compound, symmetry, functional, electronic DOS in a window of about ±0.2 eV centered on the Fermi energy [states/eV per atom]
Te6 Ti1 Zr2, No. 148, LDA+SOC, 0.457
Au1 Hf5, No. 65, r²SCAN+SOC, 1.069